Calculated properties

Within ωB97M-V/SMD//B3LYP-D4, the first intermediate in the aqueous cleavage of the Si-N bond of Si(NH2)3-NH2 (a cluster model of silicon nitride) by water (3 further explicit waters, in pure water, associative path; at this point: adduct) is found to have a Wiberg index of the scissile Si–N bond to the leaving group of 0.72, an intrinsic atomic orbital (IAO) charge on the Si center of 1.74 e, a charge of the departing N atom in the intrinsic atomic orbital basis of -1.01 e and a Si-O Wiberg bond order (new bond) of 0.61.

the intermediate in the aqueous cleavage of the Si-N bond of Si(NH2)2(OH)-N(SiH3)2 (a cluster model of silicon nitride) by water (3 further explicit waters, in pure water, associative path; at this point: adduct) was studied in ωB97M-V/SMD//B3LYP-D4, where its Wiberg index of the scissile Si–N bond to the leaving group equals 0.66, its intrinsic atomic orbital (IAO) charge on the Si center equals 1.75 e and its charge of the departing N atom in the intrinsic atomic orbital basis equals -1.33 e.

Within ωB97M-V/SMD//B3LYP-D4, the TS3 structure on the aqueous-phase pathway for Si–N scission of Si(CH3)(NH2)2-NHSiH3 (a molecular model of SiCN) by the HF2⁻ anion (3 further explicit waters, etchant at 1 mol/L, associative path; at this point: H transfer) is found to have a Wiberg index of the scissile Si–N bond to the leaving group of 0.37, an intrinsic atomic orbital (IAO) charge on the Si center of 1.72 e and a charge of the departing N atom in the intrinsic atomic orbital basis of -0.98 e.

Within ωB97M-V/SMD//B3LYP-D4, the fourth transition state in the aqueous cleavage of the Si-N bond of SiF3-N(SiH3)2 (a cluster model of silicon nitride) by water (helped by NH4⁺) (3 further explicit waters, etchant at 1 mol/L, associative path; at this point: Si-N breaks) is found to have a Wiberg index of the scissile Si–N bond to the leaving group of 0.25, an intrinsic atomic orbital (IAO) charge on the Si center of 2.03 e and a charge of the departing N atom in the intrinsic atomic orbital basis of -1.13 e.